Q: What does SevenNet-l3i5 (machine-learned potential) give for Pb2CdS2Se in Cm (+1% biaxial strain in the (001) plane)?
A: The energy relative to the unstrained cell is 0.986 meV/atom and the mean in-plane stress, positive in tension is 0.573 GPa.

Task: estimate the GGA-PBEsol result for TiCo4Ga in F-43m, cubic.
Answer: elastic constant C44 85.19 GPa, largest spin moment on one atom 0.551 μB, Poisson's ratio (Hill average) 0.312, longitudinal speed of sound in a polycrystal 5.770 km/s, transverse speed of sound in a polycrystal 3.013 km/s and elastic Debye temperature 443.6 K

Task: estimate the HSE12s result for Sn3S2Se4 in P-3m1, trigonal (under biaxial strain of +4.5% in the (0001) plane).
Answer: calculated smallest direct gap 1.218 eV

Q: What does PBEsol+D3 give for pyrite-type MgO2?
A: The volume is 9 Å³/atom.

Task: estimate the HSE result for Mg5InZn in P4/mmm, tetragonal (remark: doubtful: the k-mesh, or the interpolation on it, may be too coarse).
Answer: density of states within about 0.2 eV of the Fermi level 0.332 states/eV per atom

Q: What does r2SCAN+SOC give for rocksalt CrC?
A: The density of states within about 0.2 eV of the Fermi level is 0.485 states/eV per atom, the largest spin moment on one atom is 2.184 μB and the largest orbital moment on one atom, in size is 0.022 μB.

Q: What does HSE12 give for VFeP in P63/mmc, hexagonal?
A: The bulk modulus is 262 GPa.

When YAlO3 (Pnma) is measured, the refractive index is 1.938 (at 589 nm).
Q: What does HSE06+BSE give for YAlO3 in R-3c, rhombohedral?
A: The refractive index at 589 nm with excitons is 2.080.

Task: estimate the PET-MAD-S 1.6 (machine-learned potential) result for NaYSeTe in R3m, rhombohedral.
Answer: elastic constant C44 20.15 GPa, Poisson's ratio (Hill average) 0.228, longitudinal speed of sound in a polycrystal 3.718 km/s, transverse speed of sound in a polycrystal 2.207 km/s and elastic Debye temperature 238.3 K

Task: estimate the r²SCAN result for BaPbWO6 in P312, trigonal (remark: doubtful).
Answer: hole mass (harmonic mean over directions) 4.936 m_e

Task: estimate the MACE-MPA-0 (machine-learned potential) result for Pd3Se2 in R32, rhombohedral (7.5 GPa).
Answer: volume 18 Å³/atom

Q: What does PET-MAD-S 1.6 (machine-learned potential) give for FrRb2Ag3As2 in R-3m, rhombohedral?
A: The volume is 32 Å³/atom.

Task: estimate the PET-OMAD-S (machine-learned potential) result for CsAlSe3 in Cc, monoclinic (under biaxial strain of -0.8% in the (001) plane).
Answer: volume 32 Å³/atom

Task: estimate the MACE-MPA-0 (machine-learned potential) result for NbNiCuAl in F-43m (remark: without LO-TO splitting).
Answer: highest zone-center phonon frequency 279 cm-1

Q: What does PET-OMAD-S (machine-learned potential) give for SrAuPdSi2 in I-4m2?
A: The bulk modulus is 99 GPa.

Task: estimate the GGA-PBEsol result for MgCuP in P4/nmm, tetragonal.
Answer: volume 15 Å³/atom

Task: estimate the r²SCAN result for ordered CdS0.2Te0.8 in Imm2, orthorhombic.
Answer: volume 33 Å³/atom

Task: estimate the r2SCAN-L result for WCo2Ni in P4/mmm, tetragonal (fixed TiCo2Ni cell).
Answer: density of states within about 0.2 eV of the Fermi level 0.607 states/eV per atom, mean Fermi velocity 2.334 10⁵ m/s and largest spin moment on one atom 0.000 μB

Q: What does GFN1-xTB (tight binding) give for ZrPt8 in I4/mmm, tetragonal (fixed WPt8 cell) (remark: without LO-TO splitting)?
A: The highest zone-center phonon frequency is 169 cm-1.

Q: What does HSE give for Zr2TiZn in P4/mmm, tetragonal?
A: The elastic Debye temperature is 302.0 K.

Q: What does r²SCAN give for ordered In0.5Ga0.5S in P21/m, monoclinic?
A: The static dielectric constant is 13.

Task: estimate the r²SCAN result for Y10PN in P2/m, monoclinic (under biaxial strain of +3% in the (001) plane) (remark: without LO-TO splitting).
Answer: highest zone-center phonon frequency 360 cm-1

Task: estimate the OFR2 result for BaYCu2Ge2 in P-3m1, trigonal.
Answer: density of states within about 0.2 eV of the Fermi level 0.473 states/eV per atom

Q: What does SG4 give for YScInN3 in P3m1 (-2.25% biaxial strain in the (10-10) plane)?
A: The volume is 12 Å³/atom.